Li$_2$GeMoN$_4$ in I$\bar{4}$, biaxial ε$_∥$ = +2%, (001) plane by DFT (PBEsol) => energy difference ΔE with respect to the unstrained lattice 2.827 meV/atom, mean in-plane stress (negative in compression) 1.878 GPa
HfTi2Te6 in P-31m, -3% biaxial strain in the (0001) plane, other dimensions held by r²SCAN+D3(BJ) (remark: doubtful: two programs disagree under rVV10) => energy difference ΔE with respect to the unstrained lattice 17.78 meV/atom